Ba2LaYPd4 (Pm) by r2SCAN => compression modulus 50 GPa
ZnSnP2 (Pmc21) by DD-RSH-CAM with spin-orbit coupling => calculated excess of the smallest direct bandgap over the fundamental bandgap at the DD-RSH-CAM level 0.00 eV
Hf12O23 (P1), (1-11) surface by r2SCAN (remark: may be polar) => surface energy per unit area 1.64 J m⁻²
Al1 Cu1 Li1 (1 0 1) surface (Imma) by r2SCAN => surface energy per unit area 1.16 J m⁻²
Al2 Fe3 Si4 (0 2 3) surface (Cmcm), no spin by r2SCAN => work function Φ 4.48 eV
Hf3 Sr2 Zn7 (P-3m1) by r²SCAN+rVV10 => Wulff-averaged surface energy 0.79 J m⁻², largest {hkl} Wulff area fraction 63 %, ECS flatness 3.04, degree of elongation of the equilibrium particle shape 1, sphericity of the Wulff shape 0.73, formation energy of a 5 nm nanoparticle -0.072 eV atom⁻¹
Sn3Te (P4/mmm) by r²SCAN+rVV10 (remark: 59% if the elements aren't told apart) => largest {hkl} Wulff area fraction 41 %
copper metasilicate (CuSiO3) (P63/m) by r²SCAN+U+rVV10 (remark: the magnetic order is undecided) => largest atom-resolved magnetic moment 0.74 μB, μ_0M_s 0.00 T, energetic preference for ferromagnetism over the lowest-lying alternative ordering -1 meV per magnetic atom